Formula	Symmetry	Case	Functional	Remark	Result
In2Al3AsP4	R3m	-	HISS	-	conduction-band effective mass 0.33 m_e
triclinic C₃H₅NO₂	P1̄	-	r2SCAN+D4	doubtful: it includes the strain energy of another functional's geometry	ΔE_f -0.50 eV per atom
monoclinic HfSnW₂	P2₁/m	-	PET-OMat-S (machine-learned potential)	-	ΔE_f 0.03 eV per atom
tetragonal Al₃Mo₂	I4/mmm	at 4.5 GPa	r²SCAN	-	ΔV/V_0 -2.735 %
Co5AgAl6	Cmmm	-	PET-OMat-S (machine-learned potential)	-	ΔE_f -0.45 eV per atom
Si2GeC3	Cm	-1.6% biaxial strain in the (100) plane	PET-MAD-S 1.6 (machine-learned potential)	-	E_strain 9.610 meV atom⁻¹; direction-averaged in-plane stress σ_ip (positive for tension) -9.214 GPa
monoclinic Ge₅Se₃Sn₂Te₄	Cm	+3% biaxial strain in the (100) plane, other dimensions held	HSE	-	calculated VBM–CBM gap 0.39 eV
tetragonal Ge₂LuNi₂	I4/mmm	on the lattice of UNi2Ge2	HSE	-	DOS near E_F (about ±0.4 eV) 0.417 states/eV per atom
orthorhombic PtTa	Pmma	-	optB88-vdW	-	min. optical phonon freq. at Γ (imag. as negative) 62.24 cm^-1
rhombohedral AgCu₂Mg₄Rh	R3̄m	-	SCAN+rVV10	doubtful: it includes the strain energy of another functional's geometry	ΔE_f -0.27 eV per atom
orthorhombic Al₂O₄Sr	Ama2	-	GGA-PBEsol	doubtful	directional harmonic mean hole mass ⟨1/m_h*⟩⁻¹ 2.018 m_e
monoclinic C₃H₆NSb	C2/c	at 4 GPa	r2SCAN+D3(BJ)	-	min. optical phonon freq. at Γ (imag. as negative) 39.25 cm^-1